| crystal | space group | functional | remark | ΔE_mix vs. P6̄2m HfPdSb and P6̄2m HfPdBi [meV atom⁻¹] |
|---|---|---|---|---|
| Hf₃Pd₃Bi₂Sb | P6̄ | PET-OMat-S (machine-learned potential) | doubtful: the cell and its end members may not have kept one structure | -14.14 |